First-principles data

1. iron silicon sulfide (Fe2SiS4) [No. 111]: DFT (r2SCAN) G 29 GPa, Young's modulus (Y) 73 GPa
2. CoBO3 [No. 163]: DFT (r2SCAN) G 161 GPa, Young's modulus (Y) 394 GPa
3. zinc metasilicate (ZnSiO3) [No. 161]: DFT (r2SCAN) G 155 GPa, Young's modulus (Y) 389 GPa
4. Au4Cd3Zn [Pmma]: DFT (r2SCAN) G 20 GPa, Young's modulus (Y) 57 GPa